First-principles data

compound	system	theory	remark	bond dissociation energy (BDE) at 0 K [eV]
SiCl(NiPr2) + Cl channel of gas-phase SiCl2(NiPr2) dissociation	-	PBE0-D3(BJ)//ωB97X-D3(BJ)	not checked against measurements	2.87
the gas-phase dissociation TaMe → Ta + CH3	-	PBE0-D3(BJ)//ωB97X-D3(BJ)	not checked against measurements; an atom's spin-orbit lowering may be too small	2.54
OsH3 + H channel of gas-phase OsH4 dissociation	-	PBE0-D3(BJ)//ωB97X-D3(BJ)	not checked against measurements	2.89
gas-phase dissociation Ta(O)Me → TaMe + O	-	CCSD(T)//ωB97X-D3(BJ)	not checked against measurements	8.03
gas-phase dissociation MoCpBr → MoBr + Cp	-	PBE0-D3(BJ)//ωB97X-D3(BJ)	not checked against measurements	3.68
gas-phase dissociation IrCp(C4H6) → IrCp + 1,3-C4H6	ligand: butadiene	B2GP-PLYP-D3(BJ)//ωB97X-D3(BJ)	not checked against measurements	5.02
gas-phase dissociation BMe(NEtMe) → B(NEtMe) + CH3	-	B2GP-PLYP-D3(BJ)//ωB97X-D3(BJ)	not checked against measurements	2.92
gas-phase dissociation AlMe2(SMe) → AlMe(SMe) + CH3	-	CCSD(T)//ωB97X-D3(BJ)	not checked against measurements	3.50
gas-phase dissociation AlMe2(NH2) → AlMe2 + NH2	-	r2SCAN-D4//ωB97X-D3(BJ)	not checked against measurements	4.44
gas-phase dissociation ZrCl(OMe)3 → ZrCl(OMe)2 + OCH3	-	B2GP-PLYP-D3(BJ)//ωB97X-D3(BJ)	not checked against measurements	4.97
SiHF2 + Br channel of gas-phase SiHF2Br dissociation	-	PBE0-D3(BJ)//ωB97X-D3(BJ)	not checked against measurements	4.14
WCl(OH) → WCl + OH (gas phase)	-	r2SCAN-D4//ωB97X-D3(BJ)	not checked against measurements; a ground state's spin is unsure	4.64
ZnCl + Br channel of gas-phase ZnClBr dissociation	-	r2SCAN-D4//ωB97X-D3(BJ)	not checked against measurements	3.86
the gas-phase dissociation ZnMe2(PMe3) → ZnMe2 + PMe3	-	r2SCAN-D4//ωB97X-D3(BJ)	not checked against measurements	0.34
gas-phase dissociation SiCl3(OtBu) → SiCl2(OtBu) + Cl	-	r2SCAN-D4//ωB97X-D3(BJ)	not checked against measurements	4.66
the gas-phase dissociation MnO3Cl → MnO2Cl + O	-	r2SCAN-D4//ωB97X-D3(BJ)	not checked against measurements; the double hybrid and the other functionals disagree; a ground state's spin is unsure	3.84